Computed values

crystal; case; theory; remark; result
near-interfacial As vacancy in the Al2O3/GaAs(001) heterostructure (Ga-terminated substrate); 7.6 Å from interface 1 toward the GaAs bulk, top cation-terminated (001) GaAs/Al2O3 boundary, bonds to 4 Ga; r2SCAN; "one site in one model; one charge is only metastable; the same calculation in HSE06 missed its lab check"; "(+3/+2) charge transition level above the VBM of GaAs -0.22 eV; (+3/+1) charge transition level above the VBM of GaAs -0.36 eV; (+2/+1) charge transition level above the VBM of GaAs -0.50 eV"
near-interfacial As vacancy in the HfO2/GaAs(001) heterostructure (Ga-terminated substrate); 1.8 Å from interface 1 toward the GaAs bulk, top cation-terminated (001) GaAs/HfO2 boundary, bonds to 4 Ga; HISS; "one site in one model; one charge is only metastable; includes a wider rearrangement of the stack; not converged with the cell's size; the same calculation in HSE06 missed its lab check"; (-1/-2) charge transition level above the VBM of GaAs 1.97 eV